orthorhombic silver indium disulfide, electron transport / HSE06 + SOC / Seebeck coefficient at 600 K (doping 1e+18 per cm³): -358 μV/K / Seebeck coefficient at 600 K (doping 1e+19 per cm³): -174 μV/K / Seebeck coefficient at 600 K (doping 1e+20 per cm³): -55 μV/K
cubic Cd₄TeSe₃ (P4̄3m), hole carriers / HSE06 + SOC / Seebeck coefficient at 600 K (doping 1e+18 per cm³): 589 μV/K / Seebeck coefficient at 600 K (doping 1e+19 per cm³): 392 μV/K / Seebeck coefficient at 600 K (doping 1e+20 per cm³): 205 μV/K / Seebeck coefficient at 600 K (doping 1e+21 per cm³): 77 μV/K
tetragonal BaScSe₂F (P4/mmm), hole carriers / r2SCAN + SOC / Seebeck coefficient at 600 K (doping 1e+18 per cm³): 527 μV/K / Seebeck coefficient at 600 K (doping 1e+19 per cm³): 332 μV/K / Seebeck coefficient at 600 K (doping 1e+20 per cm³): 164 μV/K / Seebeck coefficient at 600 K (doping 1e+21 per cm³): 90 μV/K
triclinic Tl₂GeS₃ (P1̄), hole carriers / r2SCAN + SOC / Seebeck coefficient at 600 K (doping 1e+18 per cm³): 664 μV/K / Seebeck coefficient at 600 K (doping 1e+19 per cm³): 466 μV/K / Seebeck coefficient at 600 K (doping 1e+20 per cm³): 273 μV/K / Seebeck coefficient at 600 K (doping 1e+21 per cm³): 104 μV/K
monoclinic stannous monofluorophosphate (P2₁/c), electron transport / HSE06 + SOC / Seebeck coefficient at 600 K (doping 1e+18 per cm³): -530 μV/K / Seebeck coefficient at 600 K (doping 1e+19 per cm³): -334 μV/K / Seebeck coefficient at 600 K (doping 1e+20 per cm³): -153 μV/K / Seebeck coefficient at 600 K (doping 1e+21 per cm³): -41 μV/K
K4BeAs2 (R-3m), electrons / r2SCAN + SOC / Seebeck coefficient at 600 K (doping 1e+18 per cm³): -427 μV/K / Seebeck coefficient at 600 K (doping 1e+19 per cm³): -234 μV/K / Seebeck coefficient at 600 K (doping 1e+20 per cm³): -83 μV/K
Ca3N2 (C2/m), holes / r2SCAN + SOC / Seebeck coefficient at 600 K (doping 1e+18 per cm³): 691 μV/K / Seebeck coefficient at 600 K (doping 1e+19 per cm³): 493 μV/K / Seebeck coefficient at 600 K (doping 1e+20 per cm³): 297 μV/K / Seebeck coefficient at 600 K (doping 1e+21 per cm³): 123 μV/K
orthorhombic cobalt phosphosulphide (Pbca), electron transport / r2SCAN + SOC (remark: The undoped crystal's own electrons and holes change the coefficient by 10 μV/K or more up to 10¹⁸ per cm³ at 900 K, and the second set's often at heavier doping and lower temperature too. Those values hang on the gap, and on giving electrons and holes the same relaxation time. r2SCAN usually makes a gap too narrow. HSE06 gives these bands a gap of 1.88 eV) / Seebeck coefficient at 600 K (doping 1e+18 per cm³): -746 μV/K / Seebeck coefficient at 600 K (doping 1e+19 per cm³): -548 μV/K / Seebeck coefficient at 600 K (doping 1e+20 per cm³): -354 μV/K / Seebeck coefficient at 600 K (doping 1e+21 per cm³): -183 μV/K
Ba4InSbO8 (Cmmm), electrons / HSE06 + SOC / Seebeck coefficient at 600 K (doping 1e+18 per cm³): -463 μV/K / Seebeck coefficient at 600 K (doping 1e+19 per cm³): -269 μV/K / Seebeck coefficient at 600 K (doping 1e+20 per cm³): -104 μV/K
cubic In₇AlAs₈ (F4̄3m), electron transport / r2SCAN + SOC (remark: The undoped crystal's own electrons and holes change the coefficient by 10 μV/K or more up to 10¹⁸ per cm³ at 900 K, and the second set's often at heavier doping and lower temperature too. Those values hang on the gap, and on giving electrons and holes the same relaxation time. r2SCAN usually makes a gap too narrow. HSE06 gives these bands a gap of 0.63 eV) / Seebeck coefficient at 600 K (doping 1e+18 per cm³): -174 μV/K / Seebeck coefficient at 600 K (doping 1e+19 per cm³): -71 μV/K
cubic RhSbSe (P2₁3), hole carriers / r2SCAN + SOC (remark: The undoped crystal's own electrons and holes change the coefficient by 10 μV/K or more up to 10¹⁹ per cm³ at 900 K, and the second set's often at heavier doping and lower temperature too. Those values hang on the gap, and on giving electrons and holes the same relaxation time. r2SCAN usually makes a gap too narrow. HSE06 gives these bands a gap of 1.13 eV) / Seebeck coefficient at 600 K (doping 1e+18 per cm³): 655 μV/K / Seebeck coefficient at 600 K (doping 1e+19 per cm³): 463 μV/K / Seebeck coefficient at 600 K (doping 1e+20 per cm³): 271 μV/K / Seebeck coefficient at 600 K (doping 1e+21 per cm³): 108 μV/K
pyrite-type palladium dinitride, hole carriers / HSE06 + SOC / Seebeck coefficient at 600 K (doping 1e+18 per cm³): 8 μV/K / Seebeck coefficient at 600 K (doping 1e+19 per cm³): 34 μV/K / Seebeck coefficient at 600 K (doping 1e+20 per cm³): 188 μV/K / Seebeck coefficient at 600 K (doping 1e+21 per cm³): 133 μV/K
MgSiF6 (R-3), holes / r2SCAN + SOC (remark: The holes are so heavy that they may hop rather than move in bands, which the calculation assumes) / Seebeck coefficient at 600 K (doping 1e+18 per cm³): 912 μV/K / Seebeck coefficient at 600 K (doping 1e+19 per cm³): 714 μV/K / Seebeck coefficient at 600 K (doping 1e+20 per cm³): 515 μV/K / Seebeck coefficient at 600 K (doping 1e+21 per cm³): 317 μV/K
beta-MoGe2 (I4/mmm), electrons / r2SCAN + SOC (remark: The undoped crystal's own electrons and holes change the coefficient by 10 μV/K or more up to 10²¹ per cm³ at 300 K, up to 10²¹ at 600 K and up to 10²¹ at 900 K, and the second set's often at heavier doping and lower temperature too. Those values hang on the overlap, and on giving electrons and holes the same relaxation time. HSE06 gives these bands no gap) / Seebeck coefficient at 600 K (doping 1e+18 per cm³): -27 μV/K / Seebeck coefficient at 600 K (doping 1e+19 per cm³): -27 μV/K / Seebeck coefficient at 600 K (doping 1e+20 per cm³): -30 μV/K / Seebeck coefficient at 600 K (doping 1e+21 per cm³): -50 μV/K
tetragonal Ca₅Ge₃ (I4/mcm), electron transport / r2SCAN + SOC (remark: The undoped crystal's own electrons and holes change the coefficient by 10 μV/K or more up to 10²⁰ per cm³ at 300 K, up to 10²⁰ at 600 K and up to 10²⁰ at 900 K, and the second set's often at heavier doping and lower temperature too. Those values hang on the overlap, and on giving electrons and holes the same relaxation time. r2SCAN can close a real gap. HSE06 gives these bands no gap) / Seebeck coefficient at 600 K (doping 1e+18 per cm³): -32 μV/K / Seebeck coefficient at 600 K (doping 1e+19 per cm³): -32 μV/K / Seebeck coefficient at 600 K (doping 1e+20 per cm³): -39 μV/K / Seebeck coefficient at 600 K (doping 1e+21 per cm³): -49 μV/K
triclinic MgGaAlTe₃Se (P1), hole carriers / r2SCAN + SOC / Seebeck coefficient at 600 K (doping 1e+18 per cm³): 647 μV/K / Seebeck coefficient at 600 K (doping 1e+19 per cm³): 450 μV/K / Seebeck coefficient at 600 K (doping 1e+20 per cm³): 266 μV/K / Seebeck coefficient at 600 K (doping 1e+21 per cm³): 121 μV/K